Q: What does MACE-MPA-0 (machine-learned potential) give for HfZrAs2S2 (Imm2)?
A: The enthalpy of formation is -1.16 eV/atom.

Q: What does r²SCAN give for orthorhombic Sc₂Mn₂PbSi (Imma)?
A: The density of electronic states g(E) within roughly 0.4 eV on either side of the Fermi level is 0.550 states/eV per atom, the spin polarization around the Fermi energy is -33.22 %, the modulus of rigidity (Hill average) is 53.35 GPa, the VRH-averaged elastic modulus E is 132.0 GPa, the highest spin magnetic moment among all atomic sites is 3.943 Bohr magnetons and the ΔE_mix vs. P4/nmm ScMnPb and P4/nmm ScMnSi is 69.94 meV/atom.

Task: estimate the r²SCAN result for the (010) surface of Au8CuGe2 (C2/m) (5.3 Å film).
Answer: γ_surf 0.76 J m⁻²

Task: estimate the r²SCAN result for the (110) surface of AgSnSb (F-43m) (7.1 Å film).
Answer: γ_surf 0.42 J m⁻²

Task: estimate the HSE result for substitutional Te on the Bi site (Te(Bi)) in monoclinic Bi₂Se₃O₁₀ (C2/c) (1 in 4).
Answer: calculated largest energy gap near the Fermi level 2.272 eV, calculated gap between the highest occupied and lowest unoccupied levels 2.272 eV, net μ_spin per cell 1 Bohr magnetons and highest spin magnetic moment among all atomic sites 0.199 Bohr magnetons

Q: What does r²SCAN give for a monoclinic Na₃VBr₆(100) slab (C2) (6.7 Å film) (remark: doubtful: the cells may differ in a second way, such as a distortion that only some of them made, so their differences needn't come from the stated change)?
A: The γ_surf is 0.17 J m⁻².

Task: estimate the r2SCAN+SOC result for the (110) surface of MgLaAgIn (F-43m) (12.9 Å film).
Answer: vacuum work function 3.49 eV

Q: What does OFR2 give for substitutional Pb on the Sn site (Pb(Sn)) (site 1 of 3) in orthorhombic Ba₂Ir₃AgSn₄ (C222) (1 in 12) (remark: doubtful: it includes the strain energy of another functional's geometry)?
A: The substitution energy E_sub is 0.72 eV.